HSE06 gives Sr(N3)2 [Fddd] a calculated VBM–CBM gap of 4.96 eV.
vdW-DF-cx predicts that CuGeBr3 [R-3c] has an average volume per atom of 26.6 Å^3/atom.
r2SCAN predicts that Te2 Tl1 Zr1 [P6₃/mmc] has a volumetric mass density of 7.45 g cm⁻³, a cohesion energy of 3.86 eV/atom and a total density of states (TDOS) at EF of 0.66 per eV per atom.
r2SCAN gives Ba2 Co1 F6 [I4/mmm] an enthalpy of formation of -3.54 eV/atom.
r2SCAN gives Au1 O2 Tl1 [Cmcm] a magnetic moment per atom of 0.00 μ_B/atom.
HSE06 predicts that ordered Cs₀.₅Na₀.₅I [P4/nmm] has an average volume per atom of 49.4 Å^3/atom.
r2SCAN+U gives KFeGeO4 [Cc] a volumetric mass density of 3.41 g cm⁻³.
r2SCAN gives Mn2SeS [P-6m2] an enthalpy of formation of -1.00 eV/atom.
r2SCAN with spin-orbit coupling predicts that Lu1 Na3 Sb2 [I4̄2d] has a Rashba parameter at the conduction band minimum (r2SCAN) of 0.08 eV Å, a single-axis share of the spin texture at the conduction band minimum in r²SCAN of 50 %, an overall uniaxial spin fraction at the conduction band minimum in r²SCAN of 50 % and a valley splitting at the valence band maximum (r2SCAN) of 0.000 meV.
optB86b-vdW gives IrSBr [Pmmn] an average volume per atom of 22.1 Å^3/atom.
r2SCAN gives lithium oxide (Li₂O) [P6̄2m] an enthalpy of formation of -1.87 eV/atom. Experimentally, Li2O (cubic, Fm-3m) has a formation enthalpy of -597.9 kJ/mol (298.15 K).
r2SCAN+D4 gives Bi1 Br4 O4 Sb3 [Amm2] a vacuum level difference across the freestanding monolayer of 0.34 eV.
r2SCAN+U gives iron dioxide (FeO₂) [Pa3̄] a maximum atomic magnetic moment μ_max of 3.95 μ_B, a magnetization of 0.00 T and an absolute value of the spin polarization at EF of 0.0 %.
PBE predicts that Be2 Ca1 Si2 [I4/mmm] (non-spin-polarized) has an enthalpy of formation of -0.23 eV/atom.
r2SCAN predicts that PbYVWO8 [I-4] has a volumetric mass density of 6.90 g cm⁻³, an energy relative to competing phases of 46 meV atom⁻¹ and a cohesion energy of 6.17 eV/atom.
r2SCAN+rVV10 predicts that Ta2CSe2 [P-3m1] has a magnetic moment per atom of 0.00 μ_B/atom.